amorphous In-Ga-Zn-O (In:Ga:Zn = 3:2:1), In atom (bonded to 6 O; 3.52 Å from the defect) at interstitial H (charge -1; as a hydroxyl; nearest metals Ga at 2.4 Å, Zn at 2.6 Å, In at 2.7 Å, Ga at 2.8 Å and In at 2.9 Å); r²SCAN (remark: not checked against measurements; a learned potential made the glass; it may ionize in a larger cell; metals trap two of the electrons, and in HSE06 such forms are almost never as stable as charge +1; without the cell's charged background, about 0.2 eV higher per unit of positive charge; with the core hole its sign may differ); In 1s binding energy shift in the initial-state approximation, relative to the In mean in the pristine film: 0.10 eV; initial-state In 1s core-level binding energy shift relative to the same atom in the defect-free structure: 0.02 eV
H-covered Si(001)-2×1, reaction Sn (second layer) + Si (top layer) → Sn (top layer) + Si (second layer) (direct exchange between the top two layers; the two bonded atoms swap places directly, with no adatom or vacancy to help), 2.36 nm² cell; rev-vdW-DF2//r²SCAN+rVV10 (remark: not checked against measurements); reaction energy ΔE: 0.02 eV
AlMe2Cl on Cl-terminated Si(100)-(2×1) with one Cl per dimer atom, coverage 0.85 per nm², reacted: split into AlCH3Cl2 (with Cl from the surface, unbound) and CH3 (on Si), 1 Al-C bond opened; ωB97M-V//r²SCAN+rVV10 (remark: not checked against measurements; counts from the monomer, though the vapour can be largely dimers; other products may be lower); reactive adsorption energy E_ads vs. gas-phase adsorbate (more negative = stronger binding): -1.28 eV
bixbyite In2O3 in Ia-3, S-on-O substitution (SO), net spin 0 μB at charge +6 and 1 μB at charge +5; HISS (remark: it has rearranged away from the named sites; the same atoms are lower as another defect; one charge is never the lowest (negative U); an unsure charge correction; this method missed its lab check); trap level E_t − E_v (6+/5+): 2.13 eV; trap depth E_c − E_t (6+/5+): 1.42 eV
a single Ag adatom on Ag(111); RPBE (remark: the same calculation in r2SCAN+rVV10 missed its lab check on metal adatoms); adatom adsorption energy, E_ads = E(slab+atom) − E(slab) − E(atom): -1.540 eV
gas-phase insertion pathway from CuCl + SiF2 to Cu(SiClF2); ωB97X-D3(BJ); Δ_rS(298 K, 1 bar): -147.9 J/(mol K); ΔZPVE from reactants to products: 7.6 kJ/mol
two-atom system of uncharged Al and Ga in free space, lowest electronic state found, relative to the separate atoms; scalar-relativistic LDA (remark: not checked against measurements); interatomic potential at 1.1 Å: 40.34 eV; interatomic potential at 1.2 Å: 26.99 eV; interatomic potential at 1.3 Å: 18.12 eV; interatomic potential at 1.4 Å: 11.97 eV; interatomic potential at 1.5 Å: 7.607 eV; interatomic potential at 1.6 Å: 4.487 eV
gaseous AsCl2(NHMe), name: dichloro(methylamino)arsine; ωB97M-V//ωB97X-D3(BJ) (remark: not checked against measurements); ionization energy without geometry relaxation: 9.79 eV; adiabatic electron affinity: 1.42 eV; anion vertical electron detachment energy (VEDE): 3.02 eV
surface reaction cyclo[CH(O)CHCHCHCHCH](a) → CHCHCHCHCHCHO(a) on the Rh(111) facet; RPBE//rev-vdW-DF2 (remark: not checked against measurements); reaction energy for separately adsorbed reactants and products: 0.05 eV
orthorhombic Tl11Cd2Rb5 in Amm2, r2SCAN structure, axes a < c < b; LAK; (ρ₀λ)_a, constant mean free path: 23.8 ×10⁻¹⁶ Ω m²; b-axis ρ₀λ figure of merit in the constant-mean-free-path approximation: 234 ×10⁻¹⁶ Ω m²; ρ₀λ product along c (constant mean free path approximation): 465 ×10⁻¹⁶ Ω m²; ρλ product (constant mean free path, from the direction-averaged conductivity): 62.0 ×10⁻¹⁶ Ω m²
aqueous SiH(SiH3)2–Br + H3O⁺ acid hydrolysis reaction (Si–Br cleavage, cluster model of Si following a halogen etch), 3 further explicit waters, etchant at 1 mol/L, associative path; PBE0-D3(BJ)/SMD//B3LYP-D4 (remark: this method missed its lab check; the change with temperature is unreliable; probably too high, as the hydronium must stay beside the bond); log10 of the pseudo-first-order Eyring rate constant per bond in s⁻¹ at 80 °C and 1 mol/L etchant: 2.7; log10 of the pseudo-first-order Eyring rate constant per bond in s⁻¹ at 160 °C and 1 mol/L etchant: 2.6
the reaction Mo((CH3)3CN)2Cl2(g) + 2 Zn(C2H5)2(g) → Mo(s) + 2 Zn(C2H5)Cl(g) + 2 CH3C(CH2)CH3(g) + 2 C2H4(g) + 2 H2(g) + N2(g); CCSD(T) with measured sublimation enthalpies; reaction enthalpy ΔH at T = 298 K: 0.97 eV
two-atom system of uncharged Cl and Cr in free space, lowest electronic state found, spin-unrestricted; scalar-relativistic r²SCAN; number of unpaired electrons (n_α − n_β) at r = 1.8 Å: 5; number of unpaired electrons (n_α − n_β) at r = 2 Å: 5
H_i in low-density a-InGaZnO4 (ρ = 5.53 g/cm³), 168-atom sample no. 1, Fermi level at the conduction band minimum, against ½H2; HISS (remark: a learned potential made the glass; the activation energy is too high, to judge by measurements; the highest saddle's energy is only estimated); E_f + E_m (lowest formation energy, long-range migration barrier), q = +1: 0.71 eV
EI fragmentation FeI2(CO)2 + e⁻ → [CO]⁺ + FeI2(CO) + 2e⁻ (gas phase); PBE0-D3(BJ)//ωB97X-D3(BJ) (remark: not checked against measurements; a ground state's spin is unsure); thermochemical threshold at 0 K: 14.67 eV
Cu2O(100) with 5.6 bridging OH per nm² (a model of copper's native oxide), HfI4 adsorbed, 1.43 nm² cell; transition-state theory on r²SCAN+rVV10 (remark: not checked against measurements; includes a rearrangement of the surface); Arrhenius parameter E_a of molecular desorption at 250 °C: 1.93 eV; base-10 logarithm of the Arrhenius A factor for non-dissociative desorption in s⁻¹ at 250 °C: 17.9; log10 of the rate coefficient for molecular desorption in s⁻¹ at 150 °C: -5.2; log10 of the rate coefficient for molecular desorption in s⁻¹ at 250 °C: -0.7; log10 of the rate coefficient for molecular desorption in s⁻¹ at 350 °C: 2.2; log10 of the rate coefficient for molecular desorption in s⁻¹ at 450 °C: 4.4